Computed values

Compound & Functional & Interface energy [J/m²] \\
\hline
Cu on c-BN(001) & r2SCAN meta-GGA & 4.92 \\
3C-SiC(110)–Ni$_3$B interface & r2SCAN meta-GGA & 1.89 \\
InGaP$_2$(110)–IrGe interface & r2SCAN meta-GGA & 0.74 \\
N-terminated diamond(110)–V$_2$B$_3$ interface & r2SCAN meta-GGA & 6.13 \\
NiSb2 on Ge(111) & r2SCAN meta-GGA & 0.79 \\
ZnO(0001)–Sc$_5$Sn$_3$ interface & r2SCAN meta-GGA & -4.44 \\
CdSe(000-1)–Zr$_3$In interface & r2SCAN meta-GGA & -0.55 \\
3C-SiC(110)–ScIr interface & r2SCAN meta-GGA & 1.62 \\